Simulation summary

At the HSE06 level, a substitutional silver impurity at the aluminum site (AgAl) in Al3InP4 (space group P-43m, #215) (ordered alloy) shows a r_min(Ag–P), charge state q = -2 of 2.48 Å and a displacement of Ag from the lattice site in charge state -2 of 0.01 Å.